First-principles data

We ran DD-RSH-CAM on vanadium incorporated on the Al sublattice in AlN (aluminum nitride) and found that its V–N nearest-neighbour bond length for charge +2 is 1.80 angstrom, its Δr(V) from the lattice site, q = +2 is 0.01 angstrom, its V–N nearest-neighbour bond length for charge +1 is 1.86 angstrom, its Δr(V) from the lattice site, q = +1 is 0.05 angstrom, its V–N nearest-neighbour bond length for charge 0 is 1.96 angstrom and its Δr(V) from the lattice site, q = 0 is 0.05 angstrom.